NbSnBi (Fddd) by DFT (r2SCAN) → unscreened free-electron (Drude) plasma energy 2.66 eV, minimum Drude plasma frequency over polarization directions 2.48 eV, lowest plasmon energy 16.80 eV, solar absorptivity of the opaque material 44 %, light transmittance τv of a 10 nm layer 17 %, spectral extent of optical hyperbolicity 0.00 eV
Y12Ni6Pd (Im-3) by DFT (r2SCAN) → number of electrons per f.u. not assigned to any atom 1.36
Nb6VSn (#65) by DFT (r2SCAN) → plasma frequency 3.30 eV, RMS Fermi velocity 3.04 ×10⁵ m/s, ρλ 15.2 ×10⁻¹⁶ Ω m², min. plasma freq. 2.89 eV, largest intraband plasma frequency 3.95 eV, resistivity–mean free path product along the best axis 11.1 ×10⁻¹⁶ Ω m²
AgAl3As2Te2 (#115) by r2SCAN+rVV10 → electron band mass 0.42 m_0